First-principles data

When a Ga atom (bonded to 4 O at 1.79 to 1.88 Å) (the lower in coupling of 2 such) in a-GaZnO (Ga:Zn = 5:1) (defect-free, quenched sample 8) is calculated with r²SCAN (remark: such values missed their lab check; a learned potential made the glass), the quadrupole interaction constant C_Q of the ⁷¹Ga nucleus is -18.5 MHz and the quadrupolar asymmetry is 0.66. We ran LAK on r2SCAN geometries on a Ga atom (bonded to 5 O; 2.98 Å from the defect) at interstitial H (charge -1; as a hydroxyl; nearest metals Zn at 2.5 Å, Zn at 2.6 Å, Zn at 3.0 Å, Ga at 3.0 Å and Zn at 3.2 Å) in a-GaZnO (Ga:Zn = 1:1) (remark: such values missed their lab check; a learned potential made the glass; metals trap two of the electrons) and found that its quadrupole interaction constant C_Q of the ⁷¹Ga nucleus is 21.8 MHz. We ran r²SCAN on a Ga atom (bonded to 4 O at 1.83 to 1.92 Å) in a-GaZnO (Ga:Zn = 1:2) (defect-free, quenched sample 3) (remark: such values missed their lab check; a learned potential made the glass) and found that its quadrupole interaction constant C_Q of the ⁷¹Ga nucleus is 11.5 MHz and its quadrupolar asymmetry is 0.62. When a Ga atom (bonded to 4 O; 3.47 Å from the defect) at an O vacancy (charge 0; the missing O was bonded to 1 In and 2 Ga; nearest metals In at 1.3 Å, Ga at 1.6 Å, In at 3.5 Å, Ga at 3.5 Å and Ga at 3.5 Å) in a-InGaO (In:Ga = 1:1) is calculated with HSE06 on r2SCAN geometries (remark: such values missed their lab check; a learned potential made the glass; includes a lasting rearrangement of the glass; the sign means little, as η is near 1), the quadrupole interaction constant C_Q of the ⁷¹Ga nucleus is -10.2 MHz.